| crystal | space group | functional | result |
|---|---|---|---|
| BaPt5 | P6/mmm | r2SCAN | density of states within about 0.4 eV of the Fermi level 0.646 states/eV per atom |
| CsCl-type RuGa | - | r2SCAN+rVV10 | density of states within about 0.4 eV of the Fermi level 0.809 states/eV per atom |
| Ba2MgInZn2Ga4 | C222 | HISS | density of states within about 0.4 eV of the Fermi level 0.321 states/eV per atom; highest zone-centre vibration of the computed cell 237.4 cm⁻¹; energy of mixing from BaMgZnGa2 and BaInZnGa2 in the I-4m2 structure -12.38 meV/atom |
| ScZrSi2As2 | P4mm | r2SCAN | density of states within about 0.4 eV of the Fermi level 0.489 states/eV per atom; highest zone-centre vibration of the computed cell 308.3 cm⁻¹ |